Within HSE06, orthorhombic Al2Mo3W3 in Pmm2 is found to have a computed band gap of 0.0 eV.